Q: What does r²SCAN give for orthorhombic Fe14AlPb (space group Cmmm) (cell parameters taken from Fe14AlGe) (remark: doubtful)?
A: The bulk modulus is 192 GPa.

Task: estimate the DFT-LDA result for rhombohedral ScInTe2 (space group R-3m).
Answer: average DOS within approximately ±0.2 eV of the Fermi level 0.243 states/eV per atom and average Fermi velocity 2.630 10⁵ m/s

Task: estimate the SG4 result for HgAl8 (space group I4/mmm).
Answer: volume per atom 16.8 Å^3/atom

Q: What does HSEsol give for orthorhombic W2SSe3 (space group Pmm2)?
A: The calculated minimum vertical band gap is 1.468 eV.